| formula | system | functional | remark | shortest N-Ir distance from the solute [Å] | shortest N-Ru distance from the solute [Å] | atoms-in-molecules (AIM) charge of the N solute atom [e] | Voronoi volume V_V of solute N [Å³] |
|---|---|---|---|---|---|---|---|
| N atom at the coherent Ir/Ru interface with Ir(111) ∥ Ru(0001) | preferred site, one solute per 0.77 nm², interface cell of 1:1 surface cells, relative rotation 0°, strain applied to Ru 0.5% and 0.5% | r²SCAN | an idealized interface, with no sites tried inside the Ru | 1.86 | 1.88 | -0.96 | 9.7 |